DFT results

The reaction [C2H3O2]* + MoCl5 → Cl* + [C2H3O2]MoCl4 at a full inhibitor layer of acetic acid (bound by AcOH + OH* → C2H3O2* + H2O; 3.4 per nm²) on a-SiO2 with an OH site density of 4.1 sites/nm² (1.45 nm² cell) was studied in optB88-vdW//r²SCAN+rVV10 (remark: not checked against measurements; from a constrained structure, not a true saddle; one patch of a glass that a learned potential made; the slab has a lower form), where its transition-state level, with the zero of energy at the separated reactants equals 0.45 eV and its activation barrier from the adsorbed state equals 1.66 eV.